Q: What does harmonic transition-state theory on RPBE//rev-vdW-DF2 give for the reaction acac* + HI* → Hacac* + I* on Mo(110) (Hacac: acetylacetone (enol), acac: acetylacetonate)?
A: The log10 of the forward rate constant in site⁻¹ s⁻¹ at 200 °C and unit coverages is 10.4, the log10 of the forward rate constant in site⁻¹ s⁻¹ at 300 °C and unit coverages is 10.7, the log10 of the forward rate constant in site⁻¹ s⁻¹ at 400 °C and unit coverages is 10.9 and the lg(k_rev/s⁻¹) at 300 °C, site-normalised, unit coverages is 2.9.

Task: estimate the harmonic transition-state theory on rev-vdW-DF2 result for the reaction Ru(EtCp)2* → Ru(cyclo[C(CHCH3)CHCHCHCH])(EtCp)* + H* on Ru(0001) precovered with 1.3 (EtCp) per nm² (lateral cell area: 1.59 nm²) (remark: this method missed its lab check on clean surfaces' barriers; may be too fast, as any rise to the separated fragments isn't counted).
Answer: log₁₀ of the forward rate constant kf (s⁻¹) at 200 °C 8.2, log₁₀ of the forward rate constant kf (s⁻¹) at 300 °C 9.1 and log₁₀ of the forward rate constant kf (s⁻¹) at 400 °C 9.7